First-principles data

- Ir5 Pt1 Sc6 (Cmmm, No. 65): PET-OMAD-S (machine-learned potential) K$_0$ 161 GPa
- Zr2TaSiC4 (P3m1), (11-20) surface, 8.5 Å film: HSE06 electron work function 3.11 eV
- (100)-oriented Ni2 Sc1 Zr2 surface (P4/mbm, No. 127), 7.3 Å film: PBEsol electron work function 3.84 eV
- Se4 Ti1 Zr1 (P2/m, No. 10), Re$_{\mathrm{Ti}}$ center, 1 in 4: HSE06+D3(BJ) DOS within ~0.4 eV of E$_F$ 0.082 states/eV per atom, DOS spin polarization near E$_F$ -31.77 %, net spin magnetic moment per cell 2.985 μ_B, maximum spin magnetic moment on a single atom 1.904 μ_B